Simulation summary

Calculations on Al2Y5Se2 [Cmce] with r²SCAN yield a ρλ product along the least favorable axis of 49.0 ×10⁻¹⁶ Ω m² and a spin polarization of the current of 61 %.

Calculations on SnPdTe [Pca21] with r²SCAN yield a ρλ product along the least favorable axis of 91.2 ×10⁻¹⁶ Ω m².

With r²SCAN, we obtain for Pt2RuHf [P4/mmm] a ρλ product along the least favorable axis of 12.3 ×10⁻¹⁶ Ω m².

With r²SCAN, we obtain for Rh4LaSr2Sb3 [P-4m2] a ρλ product along the least favorable axis of 56.3 ×10⁻¹⁶ Ω m² and a spin polarization of the current of 31 %.